Calculated properties

According to a mean-field microkinetic model on RPBE//rev-vdW-DF2 (worse than guessing on published processes), thermal ALD of HfSi from the precursor HfCl4 with SiCl4 as second and H2 as third reactant on Si-terminated HfSi(210) (axes b < c < a) (doses: 10 Pa for 2 s then 100 Pa for 10 s then 100 Pa for 10 s, with 5 s purges) (remark: this model missed its lab check; some by-products' volatility is assumed; no growth of HfSi; that may be false, as this functional puts deposition too far uphill) has a net Hf gain per ALD cycle at a substrate temperature of 100 °C of 0.00 atoms/nm², a net Si gain per ALD cycle at a substrate temperature of 100 °C of 0.00 atoms/nm², a net Hf gain per ALD cycle at a substrate temperature of 200 °C of 0.00 atoms/nm², a net Si gain per ALD cycle at a substrate temperature of 200 °C of 0.00 atoms/nm², a net Hf gain per ALD cycle at a substrate temperature of 300 °C of 0.00 atoms/nm² and a net Si gain per ALD cycle at a substrate temperature of 300 °C of 0.00 atoms/nm².